Simulation summary

We ran PBE on MnFe2 (Fmmm, orthorhombic) and found that its lattice constant a is 2.796 Å, its lattice constant b is 3.985 Å, its lattice constant c is 12.06 Å, its density is 8.233 g/cm³, its mean distance to the nearest neighbour is 2.434 Å and its shortest distance from Fe to its first shell of neighbours is 2.434 Å.